Computed values

Task: estimate the PBEsol, harmonic result for Bi2CsCuS4 [Cmcm, #63] (element: Cu).
Answer: root-mean-square displacement of Cu along one axis at 298 K by PBEsol 0.133 Å